DFT results

formula & space group & expt. & method & result \\
\hline
TiTe & P4/nmm & - & r2SCAN+rVV10 & E$_f$ -0.79 eV atom⁻¹ \\
ThSb2 & P4/nmm & - & DFT-PBEsol & electron-phonon resistivity at 300 K 18.6 uOhm cm \\
baddeleyite-type TiO2 & P21/c & TiO2 (phase not stated): formation enthalpy -944.7 kJ/mol, or -3.264 eV/atom (298 K) & DFT-r2SCAN & E$_f$ -3.29 eV atom⁻¹ \\
Be$_2$Al$_2$Te$_5$ & Imm2 & - & DFT-r2SCAN & magnetic moment 0.00 μ_B/atom \\
FeRhBe$_2$ & Fm$\bar{3}$m & - & DFT-r2SCAN & largest atomic magnetic moment 2.59 Bohr magnetons; magnitude of the spin polarization at the Fermi level 0.0 % \\
LaPdSb & P6$_3$mc & - & DFT-PBEsol & density 8.33 g cm⁻³; density of states at the Fermi level 0.14 per eV per atom \\
Ca3N2 & R-3c & - & DFT-r2SCAN & volume 18.1 Å3/atom \\
Lu$_4$Se$_3$S & R$\bar{3}$m & - & r2SCAN with the coupling to phonons & Sommerfeld constant γ from r2SCAN 10.52 mJ/(mol K²) \\